Calculated properties

* CoFeMn (111) surface in P2_1/m: r2SCAN specific surface energy 2.08 J m⁻²
* COS in R3m: r²SCAN+rVV10 net spin moment 0.00 Bohr magnetons per atom
* As4Hg2SiSn in I-4: r²SCAN+rVV10 formation energy per atom -0.04 eV/atom
* Ba2(SO4)2·H2O in P3_121, carriers: electrons: HSE06 smallest principal electron effective mass (HSE06) 0.60 m0, maximum eigenvalue of the electron effective mass tensor at the HSE06 level 0.61 m0, assured electron DOS mass m_de calculated with the HSE06 hybrid functional 0.59 m0, HSE06 Fermi surface complexity factor for electrons 1, assured Fermi surface complexity factor for electrons from HSE06 1, smallest HSE06-calculated vertical energy difference between the electron band and the next band near the CB edge 0.48 eV
* LaMn8O48Se8Sr7 in P1: r²SCAN+U formation energy per atom -1.85 eV/atom
* GeNi2Te in P3m1: r2SCAN elastic shear modulus 39 GPa, Young's modulus E 102 GPa
* Lu7Pt16Cu8Be in Imm2: r2SCAN net spin moment 0.00 Bohr magnetons per atom
* MgN5Sc2Zr2 in I4/mmm: PBEsol formation energy per atom -1.84 eV/atom
* ILaO in P4/nmm: PBEsol, at the ground state's structure Ce(III) 5d level depth below E_C (est.) 0.61 eV
* N3Nb2Ta in P-62m, dilute Cu solute: r2SCAN solution energy of Cu relative to its pure element 2.55 eV, dissolution energy of copper at saturation 2.55 eV, change in supercell volume due to one Cu atom -2.1 Å^3, ΔH_sol(saturation) − ΔH_sol(elemental reference) 0.00 eV
* Ag2KS4Sb in I-42m: HSE06 calculated minimum vertical gap between the valence and conduction bands 2.07 eV, calculated electronic band gap E_g with SOC included 1.27 eV
* Gd4Si2O7S3 in I41/amd: HSE06 calculated minimum vertical gap between the valence and conduction bands 3.39 eV